compound, symmetry, system, functional, remark, result
ZrTe5, Cmcm, -, rev-vdW-DF2, -, volume 33.6 Å³ per atom
P₄SO₆, "P2₁/c, #14", under 2 GPa, PBEsol+D3(BJ), -, calculated smallest direct gap 3.050 eV
CuLi₄Cl₅, "R3m, #160", -, AM05, -, hole mass (harmonic mean over directions) 1.802 m_e
InPt₂U, "I4/mmm, #139", +2% (001) biaxial strain, PBEsol+SOC, -, net magnetic moment 0.00 μB per atom
Cr2P, Pnma, -, PBEsol+SOC, -, "density of states within about 0.4 eV of the Fermi level 1.041 states/eV per atom; largest spin moment on one atom 1.071 μB; largest orbital moment on one atom, in size 0.005 μB"
Sn₃CuAg₈, "P3m1, #156", -, HISS, doubtful, density of states within about 0.4 eV of the Fermi level 0.234 states/eV per atom
monoclinic disilver carbonate, -, -0.75% axial strain in the [100] direction, PBEsol, -, mean electron effective mass 0.78 electron masses
Zn₈SSe₇, "P3m1, #156", -, mBJ, -, hole mass (harmonic mean over directions) 0.539 m_e